With DFT-r2SCAN, we obtain for Sc4TiVPd6 in C2/m, No. 12 (remark: doubtful: the cell and its end members may not have kept one structure) a mixing enthalpy with respect to Cmmm Sc2TiPd3 and Cmmm Sc2VPd3 of -12.28 meV/atom.